interstitial H in amorphous In-Ga-Zn oxide (In:Ga:Zn = 3:1:2), Fermi level at the conduction band minimum, against ½H2 by HISS (remark: a learned potential made the glass; not checked against measurements) -> sample-to-sample standard deviation of E<sub>form</sub> at the most favourable site, charge state +1 0.12 eV
interstitial H in non-crystalline In-Si oxide of metal ratio In:Si = 14:1, E<sub>F</sub> = E<sub>CBM</sub>, μ = ½E(H<sub>2</sub>) by HSE06 (relaxed in HSE06) (remark: a learned potential made the glass; not checked against measurements) -> sample-to-sample standard deviation of E<sub>form</sub> at the most favourable site, charge state +1 0.13 eV, standard deviation among samples of the energy of formation at the energetically most favourable site for charge -1, considering only hydridic H at charge -1 0.32 eV